* Co4GaSe8 (I-4m2), S_Se (4-fold site), 1 in every 16 substituted: DFT-PBEsol D(E) averaged from about 0.4 eV below to about 0.4 eV above EF 0.582 states/eV per atom
* cubic SrTiO3 (Pm-3m), As_Ti, 1 in every 8 substituted: RS-DDH (remark: doubtful: the moment doesn't fit the electron count, so bands are partly filled on this k-mesh) calculated largest spacing between adjacent energy levels near the Fermi level 3.073 eV, calculated HOMO-LUMO gap 0.000 eV, net spin magnetization integrated over the cell 0.750 μB, largest single-site spin moment (m_max) 0.140 μB; vs observed: undoped SrTiO3 (Pm-3m): band gap 3.2 eV (bulk)
* Ti2CrCo (Fm-3m): DFT-PBEsol D(E) averaged from about 0.2 eV below to about 0.2 eV above EF 0.982 states/eV per atom, mean magnitude of the group velocity on the Fermi surface 2.732 10⁵ m/s, DOS spin polarization near EF -47.25 %, arithmetic mean of the Voigt and Reuss shear moduli 70.13 GPa, E_Hill 186.7 GPa, single-crystal elastic constant C11 324.8 GPa
* Hf2MoGa5 (I4/mmm), neutral N_i, 32-atom cell, chemical potentials of the pure elements: r²SCAN+SOC (remark: doubtful: it includes the strain energy of another functional's geometry) defect formation energy 0.24 eV
* MnAu6Ag2 (001) (C2/m), 16.4 Å thick layer: DFT (r2SCAN) specific surface energy 1.15 J/m²
* In5Ga2P3As4 (Cm), neutral As vacancy (site 2 of 4), 42-atom cell: AM05 (remark: doubtful: the moment doesn't fit the electron count, so bands are partly filled on this k-mesh) net spin magnetization integrated over the cell 0.556 μB, largest single-site spin moment (m_max) 0.108 μB
* W2SnS5Te (Cm): HISS calculated E_gap 0.93 eV
* Ba4AgIn (101) (P4/mmm), 15.9 Å thick layer: HISS D(E) averaged from about 0.2 eV below to about 0.2 eV above EF 0.922 states/eV per atom